Calculated properties

gaseous GaH2(AsH3)⁻, singlet, anion of: (arsine)dihydridogallium; ωB97X-D3(BJ); distance from the gallium centre to a ligand hydrogen atom: 1.686 Å; internuclear separation R(Ga–As): 2.662 Å; As-Ga-H bond angle (min.): 86 deg; θ$_{max}$(As–Ga–H): 88 deg; angle between two Ga–H bonds: 97 deg
gaseous GaH2(NH3), name: amminedihydridogallium; ωB97X-D3(BJ); distance from the gallium centre to a ligand hydrogen atom: 1.593 Å; internuclear separation R(Ga–N): 2.188 Å; angle between two Ga–H bonds: 119 deg; hydrogen–gallium–nitrogen angle: 97 deg
gaseous GaH2(OEt)⁺, doublet, cation of: ethoxodihydridogallium; ωB97X-D3(BJ); distance from the gallium centre to a ligand hydrogen atom: 1.531 Å; internuclear separation R(Ga–O): 1.977 Å; angle between two Ga–H bonds: 150 deg; hydrogen–gallium–oxygen angle: 105 deg
gaseous GaH3(PH3); PBE0-D3(BJ); d(Ga-H), centre to ligand: 1.561 Å; d(Ga-P), centre to ligand: 2.522 Å; q$_{IAO}$ of the central Ga: 0.15 e; QTAIM charge on the central Ga: 1.10 e
gaseous GaH(NMe2)2⁺, doublet, cation of: bis(dimethylamido)hydridogallium; ωB97X-D3(BJ); distance from the gallium centre to a ligand hydrogen atom: 1.532 Å; minimum center–ligand bond length r(Ga–N): 1.776 Å; longest Ga(center)–N(ligand) distance: 1.994 Å; H-Ga-N bond angle (min.): 111 deg; θ$_{max}$(H–Ga–N): 138 deg; angle between two Ga–N bonds: 111 deg
gaseous GaH3(SMe2), name: (dimethyl sulfide)trihydridogallium; ωB97X-D3(BJ); distance from the gallium centre to a ligand hydrogen atom: 1.577 Å; internuclear separation R(Ga–S): 2.466 Å; H-Ga-H bond angle (min.): 118 deg; maximum H-Ga-H angle: 119 deg; H-Ga-S bond angle (min.): 96 deg; θ$_{max}$(H–Ga–S): 99 deg
gaseous GaH(NH2)2, name: diamidohydridogallium; ωB97X-D3(BJ); distance from the gallium centre to a ligand hydrogen atom: 1.552 Å; distance from the gallium centre to a ligand nitrogen atom: 1.818 Å; hydrogen–gallium–nitrogen angle: 121 deg; angle between two Ga–N bonds: 117 deg
gaseous GaH2(NEtMe), name: (ethylmethylamido)dihydridogallium; ωB97X-D3(BJ); distance from the gallium centre to a ligand hydrogen atom: 1.562 Å; internuclear separation R(Ga–N): 1.817 Å; angle between two Ga–H bonds: 127 deg; hydrogen–gallium–nitrogen angle: 117 deg
gaseous GaH2(NMe2); PBE0-D3(BJ); d(Ga-H), centre to ligand: 1.546 Å; d(Ga-N), centre to ligand: 1.810 Å; q$_{IAO}$ of the central Ga: 0.57 e; QTAIM charge on the central Ga: 1.29 e
gaseous GaH2Me⁺, doublet, cation of: dihydrido(methyl)gallium; ωB97X-D3(BJ); distance from the gallium centre to a ligand hydrogen atom: 1.530 Å; internuclear separation R(Ga–C): 2.337 Å; carbon–gallium–hydrogen angle: 101 deg; angle between two Ga–H bonds: 159 deg
gaseous GaH(OiPr)⁻, singlet, anion of: hydrido(isopropoxo)gallium; ωB97X-D3(BJ); distance from the gallium centre to a ligand hydrogen atom: 1.744 Å; internuclear separation R(Ga–O): 1.911 Å; hydrogen–gallium–oxygen angle: 94 deg
gaseous GaH2Ph⁻, doublet, anion of: dihydrido(phenyl)gallium; ωB97X-D3(BJ); distance from the gallium centre to a ligand hydrogen atom: 1.612 Å; distance from the gallium centre to a ligand carbon atom: 2.011 Å; carbon–gallium–hydrogen angle: 111 deg; angle between two Ga–H bonds: 115 deg